Calculated properties

Q: What does HSE06 give for interstitial O in β-Si3N4 [P63/m] (net spin 1 μB at charge +1 and 0 μB at charge 0, in a metastable form at charge 0) (remark: such values missed their lab check)?
A: The photoluminescence linewidth at 0 K for recombination of a conduction-band electron with the defect in charge state +1 is 0.70 eV.

Task: estimate the r2SCAN result for a C vacancy defect in 4H-silicon carbide (on the quasi-cubic site of C, net spin 1 μB at charge +1 and 0 μB at charge 0, in a metastable form at charge 0) (remark: a lower electronic state was found; such values missed their lab check).
Answer: photoluminescence linewidth at 0 K for recombination of a conduction-band electron with the defect in charge state +1 0.38 eV and spectral width of the emission at T = 0 K (h⁺ capture, initial q = 0) 0.43 eV

Q: What does HSE06 give for a W interstitial defect in wurtzite gallium nitride [P6_3mc] (net spin 1 μB at charge +3 and 2 μB at charge +2, in a metastable form at charge +3) (remark: such values missed their lab check)?
A: The photoluminescence linewidth at 0 K for recombination of a conduction-band electron with the defect in charge state +3 is 0.42 eV.

Task: estimate the HSE06 result for Hf-site Tc in monoclinic hafnium oxide (net spin 2 μB at charge +1 and 3 μB at charge 0) (remark: such values missed their lab check).
Answer: photoluminescence linewidth at 0 K for recombination of a conduction-band electron with the defect in charge state +1 0.59 eV